Calculated properties

1. the reaction Rh(acac)3* → Rh(acac)2* + acac* on Rh(211), acac: acetylacetonate: harmonic transition-state theory on r2SCAN+rVV10//rev-vdW-DF2 (remark: the same calculation in rev-vdW-DF2 missed its lab check on barriers; DFT didn't follow the whole path; the slab's lower magnetic state isn't used) log10 of the forward rate constant in s⁻¹ at 200 °C 3.7, log10 of the forward rate constant in s⁻¹ at 300 °C 5.1, log10 of the forward rate constant in s⁻¹ at 400 °C 6.2, common logarithm of the rate constant of the back reaction in s⁻¹ per site, at 300 °C and unit coverages -20.0, reactive sticking coefficient at 300 °C (log10) 0.0
2. MoO2I2(ads) → MoOI2(ads) + O(ads) on Si-terminated Mo3Si(110): harmonic transition-state theory on optB88-vdW//rev-vdW-DF2 (remark: the same calculation in rev-vdW-DF2 missed its lab check on barriers; it probably has a faster way to split) log10 of the forward rate constant in s⁻¹ at 200 °C 5.7, log10 of the forward rate constant in s⁻¹ at 300 °C 7.0, log10 of the forward rate constant in s⁻¹ at 400 °C 8.0, common logarithm of the rate constant of the back reaction in s⁻¹ per site, at 300 °C and unit coverages 7.0, reactive sticking coefficient at 300 °C (log10) 0.0
3. the reaction Ru(CH3NC(CH3)NCH2)(Me-amd)* → Ru(Me-amd)* + CH3NC(CH3)NCH2* on Ru(10-11), Me-amd: N,N'-dimethylacetamidinate: harmonic transition-state theory on rev-vdW-DF2 (remark: this method missed its lab check on barriers; the barrier may be too low, as DFT didn't follow the whole path) log10 of the forward rate constant in s⁻¹ at 200 °C 2.1, log10 of the forward rate constant in s⁻¹ at 300 °C 4.4, log10 of the forward rate constant in s⁻¹ at 400 °C 5.9, common logarithm of the rate constant of the back reaction in s⁻¹ per site, at 300 °C and unit coverages 2.5
4. the reaction MoF6* → MoF5* + F* on Mo(321) precovered with 10.8 H per nm², 1.11 nm² cell: harmonic transition-state theory on r2SCAN+rVV10//rev-vdW-DF2 (remark: the same calculation in rev-vdW-DF2 missed its lab check on clean surfaces' barriers; an adsorbed state may be short-lived; a ligand has nearly left the adsorbed molecule; may be too fast, as any rise to the separated fragments isn't counted; further bonds break past the saddle) log10 of the forward rate constant in s⁻¹ at 200 °C 12.4, log10 of the forward rate constant in s⁻¹ at 300 °C 12.4, log10 of the forward rate constant in s⁻¹ at 400 °C 12.4